| formula | space group | system | functional | effective mass of electrons [m_0] |
|---|---|---|---|---|
| cubic Ca₂SiGeO₆ | Fm3̄m | - | LDA | 0.33 |
| monoclinic Mo₂SSeTe₂ | Cm | sheet, 3 layers | r²SCAN+D3(BJ) | 0.65 |
| rhombohedral AcFBrI | R3m | sheet, 2 layers | r²SCAN+D3(BJ) | 0.58 |
| monoclinic BaSeS | Cc | - | optB88-vdW | 0.31 |